First-principles data

Calculations on monoclinic ordered Hf0.5Zr2.5N (space group No. 5) with r2SCAN yield a mean distance from Hf to its 2 nearest neighbours of 2.231 Å and a mean distance from Zr to its 2 nearest neighbours of 2.268 Å.
Calculations on monoclinic InGaBSb3 (space group No. 9) with r2SCAN (remark: without LO-TO splitting) yield a highest zone-center phonon of 522 cm⁻¹.
Calculations on rhombohedral Cs3K3TeS2Se3 (space group No. 146) with HSE06 yield a density of 3.192 g/cm³, a mean distance to the nearest neighbour of 2.905 Å, a lattice constant a of 9.322 Å, a lattice constant c of 19.59 Å and a mean distance from Cs to its 12 nearest neighbours of 4.128 Å.
Experimentally, Fe2Si (phase not stated) has a formation enthalpy of -77.9 kJ/mol. With PET-OMat-S (machine-learned potential), we obtain for trigonal diiron silicide (space group No. 164) a formation energy of -0.38 eV per atom.